Within r²SCAN, an O atom (bonded to 2 In and 2 Zn; 3.28 Å from the defect) at an O vacancy holding two H (charge 0; as two H on metals; the missing O was bonded to 4 Zn; nearest metals Zn at 1.7 Å, Zn at 2.0 Å, Zn at 2.5 Å, Zn at 3.1 Å and Zn at 3.4 Å) in In-Zn-O in the amorphous phase (In:Zn at. ratio 1:3) (remark: such values missed their lab check; a learned potential made the glass; includes a lasting rearrangement of the glass; the sign means little, as η is near 1) is found to have a quadrupole coupling C_Q of ¹⁷O of -1.65 MHz and a field-gradient asymmetry η of 0.92.

Within r2SCAN with semicore states, an O atom (bonded to 4 In at 2.13 to 2.35 Å) in amorphous In-Ga-Zn-O (In:Ga:Zn = 4:1:1) (defect-free, quenched sample 5) (remark: such values missed their lab check; a learned potential made the glass; the sign means little, as η is near 1) is found to have a quadrupole coupling C_Q of ¹⁷O of 2.66 MHz.

Within r2SCAN with semicore states, an O atom (bonded to 2 In and 1 Ga at 1.91 to 2.15 Å) (the lower in coupling of 2 such) in amorphous In-Ga oxide (In:Ga = 1:2) (defect-free, quenched sample 3) (remark: such values missed their lab check; a learned potential made the glass) is found to have a quadrupole coupling C_Q of ¹⁷O of -2.78 MHz.

An O atom (bonded to 1 Ga and 2 Zn; 2.80 Å from the defect) at an O vacancy holding two H (charge 0; as two H on metals; the missing O was bonded to 1 Ga and 3 Zn; nearest metals Ga at 1.8 Å, Zn at 2.0 Å, Zn at 2.7 Å, Zn at 2.8 Å and Zn at 3.1 Å) in Ga-Zn-O in the amorphous phase (Ga:Zn at. ratio 1:5) was studied in LAK on r2SCAN geometries (remark: such values missed their lab check; a learned potential made the glass), where its quadrupole coupling C_Q of ¹⁷O equals 4.22 MHz.

Within LAK on r2SCAN geometries, an O atom (bonded to 1 In and 2 Ga; 2.87 Å from the defect) at an O vacancy (charge 0; the missing O was bonded to 2 Ga and 1 Zn; nearest metals Ga at 1.3 Å, Ga at 1.5 Å, Zn at 3.1 Å, Ga at 3.9 Å and In at 3.9 Å) in amorphous InGaZnO4 of low density (5.24 g/cm³) (remark: such values missed their lab check; a learned potential made the glass) is found to have a quadrupole coupling C_Q of ¹⁷O of 4.57 MHz.

Within HSE06 on r2SCAN geometries, an O atom (bonded to 2 In and 2 Zn; 2.48 Å from the defect) at interstitial H (charge -1; as a hydroxyl; nearest metals Zn at 2.2 Å, In at 2.5 Å, Zn at 2.5 Å, Zn at 2.6 Å and Zn at 2.7 Å) in amorphous In-Zn oxide (In:Zn = 1:2) (remark: such values missed their lab check; a learned potential made the glass; it may ionize in a larger cell; metals trap two of the electrons, and in HSE06 such forms are almost never as stable as charge +1; includes a lasting rearrangement of the glass) is found to have a quadrupole coupling C_Q of ¹⁷O of 2.98 MHz.

Within LAK on r2SCAN geometries, an O atom (bonded to 2 In and 1 Zn at 1.88 to 2.13 Å) in amorphous In-Ga-Zn oxide (In:Ga:Zn = 3:1:1) (defect-free, quenched sample 8) (remark: such values missed their lab check; a learned potential made the glass) is found to have a quadrupole coupling C_Q of ¹⁷O of 4.06 MHz.

An O atom (bonded to 3 Ga; 3.49 Å from the defect) at an O vacancy with one H 4.1 Å away (charge +1; as H on metal; the missing O was bonded to 3 Ga; the metals nearest to the vacant site are Ga at 2.2 Å, Ga at 2.6 Å, Ga at 2.9 Å, Ga at 3.1 Å and Ga at 3.1 Å) in amorphous In-Ga oxide (In:Ga = 1:5) was studied in HSE06 on r2SCAN geometries (remark: such values missed their lab check; a learned potential made the glass), where its quadrupole coupling C_Q of ¹⁷O equals 6.59 MHz.

Within r2SCAN with semicore states, an O atom (bonded to 2 Ga and 1 Zn at 1.86 to 1.87 Å) in Ga-Zn-O in the amorphous phase (Ga:Zn at. ratio 5:1) (defect-free, quenched sample 7) (remark: such values missed their lab check; a learned potential made the glass) is found to have a quadrupole coupling C_Q of ¹⁷O of 6.02 MHz.

Within HSE06 on r2SCAN geometries, an O atom (bonded to 3 Ga; 3.37 Å from the defect) at an O vacancy with one H 2.9 Å away (charge -1; as H on metal; the missing O was bonded to 2 In, 1 Ga and 1 Zn; the metals nearest to the vacant site are Ga at 1.6 Å, In at 1.9 Å, Zn at 2.3 Å, In at 2.3 Å and Zn at 3.0 Å) in amorphous In-Ga-Zn-O (In:Ga:Zn = 2:1:1) (remark: such values missed their lab check; a learned potential made the glass; it may ionize in a larger cell; metals trap two of the electrons, and in HSE06 such forms are almost never as stable as charge +1) is found to have a quadrupole coupling C_Q of ¹⁷O of 4.45 MHz.

An O atom (bonded to 1 In and 3 Ga at 1.85 to 2.24 Å) in amorphous In-Ga-Zn-O (In:Ga:Zn = 1:4:1) (defect-free, quenched sample 8) was studied in LAK on r2SCAN geometries (remark: such values missed their lab check; a learned potential made the glass), where its quadrupole coupling C_Q of ¹⁷O equals 1.67 MHz.

An O atom (bonded to 3 In; 3.44 Å from the defect) at interstitial H (charge -1; as H on metal; nearest metals Zn at 1.6 Å, Zn at 1.8 Å, Zn at 2.9 Å, In at 2.9 Å and In at 3.1 Å) in In-Zn-O in the amorphous phase (In:Zn at. ratio 2:1) was studied in LAK on r2SCAN geometries (remark: such values missed their lab check; a learned potential made the glass; usually not the lowest form at this charge), where its quadrupole coupling C_Q of ¹⁷O equals 4.01 MHz.